DFT results

SnIrSc [P4/nmm], Ti_Sc center, 1/8 substitution by DFT (r2SCAN) (remark: doubtful: the average over energy may be far from the value at the Fermi level itself, and can even change the other way) => density of electronic states g(E) within roughly 0.4 eV on either side of the Fermi level 0.420 states/eV per atom